Computed values

| Compound | Case | Theory | Remark | Isotropic ¹⁷⁷Hf hyperfine coupling a [MHz] | Axial ¹⁷⁷Hf hyperfine coupling b (A∥ = a + 2b) [MHz] |
|---|---|---|---|---|---|
| baddeleyite-type hafnium(IV) oxide | Hf-site Cr (CrHf), charge +2, spin 1, about C1 symmetry, nucleus: Hf with 7 O at 2.01 to 2.29 Å, 3.93 Å from the atom with the most spin | r2SCAN on HSE06 geometries | hardly checked against measurements for such a metal; a lower, rearranged state exists; the isotropic part lacks core polarization | -8.89 | 0.24 |